DFT-PBEsol predicts that cubic trisodium bismuthide(1 1 0) surface (slab thickness = 16.1 Å) has a WF of 3.3 eV.
DFT-PBE gives monoclinic Ni$_{3}$Al$_{4}$(0 0 1) surface in C2/m (slab thickness = 9.0 Å) a WF of 4.2 eV.
DFT-PBE predicts that rock-salt scandium monophosphide(0 0 1) surface (slab thickness = 15.9 Å) has a WF of 4.4 eV.
DFT-PBE predicts that substitutional As in a sheet of C (carbon) (1 in every 54 substituted) has a WF of 4.3 eV.
r2SCAN+rVV10 predicts that tetragonal TiTaRu$_{2}$(1 1 0) surface in P4/mmm (slab thickness = 6.5 Å) has a WF of 4.7 eV.
DFT-PBEsol predicts that a (11-20) film of CoNiSi4 (about 9 Å thick ({110} on the underlying cubic axes)) has a WF of 5.0 eV.
DFT (LDA) predicts that the (001) surface of PdNi4 in C2/m (10.6 Å film) has a WF of 4.4 eV.
DFT-PBEsol gives orthorhombic KMnFeAs$_{2}$(1 1 0) surface in Cmme (slab thickness = 7.3 Å) a WF of 3.7 eV.